YTaGe(100) surface (No. 129), thickness t = 8.0 Å; r²SCAN; ⟨dNN⟩ 2.794 angstrom; film thickness measured between the outermost atomic centers 6.207 angstrom; separation of the closest pair of atoms 2.688 angstrom
YScAsSe (No. 160), neutral Se-site vacancy (V_Se), 52 atoms per supercell, pure elements as reference; HSE06 (remark: doubtful: it includes the strain energy of another functional's geometry); formation enthalpy 4.71 eV
Hf4GaAlN2 (No. 38); r²SCAN; average volume per atom 15.4 A^3/atom
CoRu3Ni4Si4 (Pm); MACE-MPA-0 (machine-learned potential); polycrystalline transverse sound velocity 3.313 km/s; Debye temperature from elastic constants 485.8 K
Fe2Ir3Zn(101) surface (No. 123), thickness t = 10.4 Å; PBEsol+DMFT; largest screened d-shell local moment in the paramagnetic phase 2.508 μ_B; max. instantaneous d moment 2.770 μ_B
Mn3VCr3Ru (No. 47); r²SCAN (remark: doubtful); formation energy from the elements -0.11 eV per atom
beta-MoGe2 (I4/mmm), Pt substituting for Ge, 1 in 18; PBEsol; energy of substitution 1.31 eV
ScCoFeSi2 (No. 119), Mn incorporated on the Fe sublattice (Mn_Fe), substituted fraction x = 1/5; PBEsol; energy of substitution 0.47 eV
Cd4S3Te (Cm); PET-MAD-S 1.6 (machine-learned potential); average volume per atom 27.5 A^3/atom
wolframite-type ScTaO4, Hf incorporated on the Ta sublattice (Hf_Ta), substituted fraction x = 1/4; SCAN; cell spin magnetic moment 1 μ_B; maximum atom-resolved spin moment 0.138 μ_B
GaAl3BAs5 (Imm2), (100) surface, 7.7 Å film; HSE06; calculated direct band gap 1.556 eV
ordered Mg0.5Zn0.5Pd (No. 139), neutral Mg-site vacancy (V_Mg), 32 atoms per supercell, pure elements as reference; PBEsol; formation enthalpy 2.29 eV
Mg4Au2Ag3 (No. 164); r²SCAN; average DOS within approximately ±0.4 eV of the Fermi level 0.257 states/eV per atom
WPt3Cu2(110) surface (No. 123), thickness t = 7.8 Å; HSE06 (remark: doubtful: it includes the strain energy of another functional's geometry); surface energy σ 2.24 J/m²
TiNbO4 (No. 8); r²SCAN (remark: doubtful: the result may have an error that comes from the set-up or the analysis); average DOS within approximately ±0.4 eV of the Fermi level 0.487 states/eV per atom
Y5InGa2 (Fmmm), Tl substituting for In, 1 in 4; MS-B86bl (remark: doubtful: it includes the strain energy of another functional's geometry); energy of substitution 0.04 eV